Computed values

r2SCAN+D3(BJ) run on Mo3NbS8 (P-6m2), P substituting for S (site 4 of 4), 4.17% P (remark: doubtful) finished: N(E) within ~0.4 eV of EF = 0.260 states/eV per atom
r2SCAN+rVV10 run on WVS2Te2 (P-6m2), Br substituting for Te, 1 in 8 finished: N(E) within ~0.4 eV of EF = 0.337 states/eV per atom, spin polarization around the Fermi energy = -20.12 %, total magnetization of the cell = 0.924 μB, highest spin magnetic moment among all atomic sites = 1.255 μB
r2SCAN+rVV10 run on AlAsGaN (P3m1, trigonal) finished: N(E) within ~0.4 eV of EF = 0.120 states/eV per atom
PBEsol run on BW2 (I4/mcm, tetragonal), substitutional C impurity at the B site, 25% C substitution finished: N(E) within ~0.4 eV of EF = 0.556 states/eV per atom
LDA run on Si3CSn2 (P3m1) finished: N(E) within ~0.4 eV of EF = 0.149 states/eV per atom
PBE run on BaCaNb2O6 (P4/mmm, tetragonal) finished: N(E) within ~0.4 eV of EF = 0.247 states/eV per atom
GFN1-xTB (tight binding) run on NbS3SeW (P3m1, trigonal) finished: N(E) within ~0.4 eV of EF = 0.527 states/eV per atom
PBEsol run on CoNiPt (P3m1, trigonal), substitutional Pd impurity at the Ni site, 11.1% Pd substitution finished: N(E) within ~0.4 eV of EF = 1.173 states/eV per atom, spin polarization around the Fermi energy = -63.79 %, total magnetization of the cell = 24.23 μB, highest spin magnetic moment among all atomic sites = 1.841 μB
r²SCAN run on N2NbTa (P-6m2, hexagonal), substitutional O impurity at the N site, 1-in-24 replacement finished: N(E) within ~0.4 eV of EF = 0.133 states/eV per atom
PBE run on C15 Mo2Zr finished: N(E) within ~0.4 eV of EF = 0.635 states/eV per atom
PBEsol run on C3NbSi2 (P3m1, trigonal), neutral Si-site vacancy (site 2 of 2), calculated in a cell of 24 atoms finished: N(E) within ~0.4 eV of EF = 0.272 states/eV per atom
PBEsol run on CoOPdS (R3m, rhombohedral), substitutional F impurity at the O site, 1-in-7 replacement finished: N(E) within ~0.4 eV of EF = 0.462 states/eV per atom
PBE run on AuBe5-type ZrNi5 (F-43m), Ti substituting for Zr, 1 in 4 (remark: doubtful) finished: N(E) within ~0.4 eV of EF = 1.147 states/eV per atom, spin polarization around the Fermi energy = -16.08 %, total magnetization of the cell = 1.956 μB
PBE run on FeB-type HfSi (Pnma, orthorhombic), substitutional Nb impurity at the Hf site, 25% Nb substitution finished: N(E) within ~0.4 eV of EF = 0.372 states/eV per atom
rVV10 run on AlAsBSb (Cm, monoclinic) finished: N(E) within ~0.4 eV of EF = 0.085 states/eV per atom
PBE run on Ni2ScSi2 (I4/mmm, tetragonal), substitutional Co impurity at the Ni site, 10% Co substitution finished: N(E) within ~0.4 eV of EF = 0.660 states/eV per atom, spin polarization around the Fermi energy = -1.92 %, total magnetization of the cell = 0.835 μB, highest spin magnetic moment among all atomic sites = 0.351 μB
MS2 run on N2TiZr (R-3m, rhombohedral), neutral Ti on the Zr site, calculated in a cell of 28 atoms finished: N(E) within ~0.4 eV of EF = 0.413 states/eV per atom
PBEsol run on LiPd2Sn (Fm-3m, cubic) finished: N(E) within ~0.4 eV of EF = 0.414 states/eV per atom
PW91 run on Al3CoNi (R3m, rhombohedral), substitutional Zn impurity at the Ni site, 14.3% Zn substitution finished: N(E) within ~0.4 eV of EF = 0.766 states/eV per atom, spin polarization around the Fermi energy = -32.01 %, total magnetization of the cell = 8.847 μB, highest spin magnetic moment among all atomic sites = 1.223 μB
rVV10 run on Hf4S6TaTe4 (P-3m1, trigonal), substitutional Cl impurity at the Te site (site 2 of 2), 1-in-16 replacement finished: N(E) within ~0.4 eV of EF = 0.387 states/eV per atom
PBEsol run on Hf3O8 (Cmmm, orthorhombic) (remark: doubtful) finished: N(E) within ~0.4 eV of EF = 1.127 states/eV per atom
r²SCAN run on FeGeSc (P31m, trigonal), substitutional Cr impurity at the Fe site, 1-in-9 replacement finished: N(E) within ~0.4 eV of EF = 0.528 states/eV per atom, spin polarization around the Fermi energy = -23.34 %, total magnetization of the cell = 23.14 μB, highest spin magnetic moment among all atomic sites = 2.903 μB
r²SCAN run on O3-NaO2Ti, neutral Ti on the Na site, calculated in a cell of 28 atoms (remark: doubtful) finished: N(E) within ~0.4 eV of EF = 0.301 states/eV per atom, spin polarization around the Fermi energy = 77.41 %, total magnetization of the cell = 4.006 μB, highest spin magnetic moment among all atomic sites = 0.956 μB
r²SCAN run on Ba2CuHgO4 (P4/mmm, tetragonal) finished: N(E) within ~0.4 eV of EF = 0.102 states/eV per atom